| compound | case | method | remark | O 1s binding energy shift without final-state effects, relative to the O average in the defect-free film [eV] | initial-state O 1s core-level shift (CLS) from the same atom's binding energy in the pristine structure [eV] |
|---|---|---|---|---|---|
| amorphous Ga-Zn oxide (Ga:Zn = 1:2) | O atom (bonded to 3 Zn; 3.06 Å from the defect) at an O vacancy holding one H (charge -1; as H on metal; the missing O was bonded to 1 Ga and 3 Zn; nearest metals Zn at 1.3 Å, Ga at 1.7 Å, Zn at 2.0 Å, Zn at 2.1 Å and Zn at 3.2 Å) | r2SCAN meta-GGA | not checked against measurements; a learned potential made the glass; it may ionize in a larger cell; metals trap two of the electrons, and in HSE06 such forms are almost never as stable as charge +1; without the cell's charged background, about 0.2 eV higher per unit of positive charge; with the core hole its sign may differ | -0.64 | 0.00 |
| non-crystalline In–Ga–Zn oxide with [In]:[Ga]:[Zn] = 3:1:1 | O atom (bonded to 2 In and 1 Zn; 2.92 Å from the defect) at an O vacancy (charge +2; the missing O was bonded to 4 In; nearest metals In at 2.2 Å, In at 2.4 Å, In at 2.5 Å, In at 2.8 Å and Zn at 3.3 Å) | r2SCAN meta-GGA | not checked against measurements; a learned potential made the glass; includes a lasting rearrangement of the glass; without the cell's charged background, about 0.2 eV higher per unit of positive charge; with the core hole its sign may differ | 0.13 | 0.27 |
| amorphous In-Ga-Zn oxide (In:Ga:Zn = 4:1:1) | O atom (bonded to 3 In and 1 Zn; 3.71 Å from the defect) at an O vacancy holding two H (charge +2; as one H on metal and a hydroxyl; the missing O was bonded to 3 In and 1 Zn; nearest metals In at 2.1 Å, In at 2.3 Å, Zn at 2.3 Å, In at 2.6 Å and Ga at 3.3 Å) | r2SCAN meta-GGA | not checked against measurements; a learned potential made the glass; without the cell's charged background, about 0.2 eV higher per unit of positive charge; with the core hole its sign may differ | 0.55 | 0.02 |
| a-InGaO (In:Ga = 3:1) | O atom (bonded to 4 In; 3.98 Å from the defect) (the higher in shift of 2 such) at interstitial H (charge +1; as a hydroxyl; nearest metals In at 2.6 Å, In at 2.6 Å, In at 2.6 Å, In at 2.8 Å and In at 3.2 Å) | r2SCAN meta-GGA | not checked against measurements; a learned potential made the glass; includes a lasting rearrangement of the glass; without the cell's charged background, about 0.2 eV higher per unit of positive charge; with the core hole its sign may differ | 0.37 | 0.01 |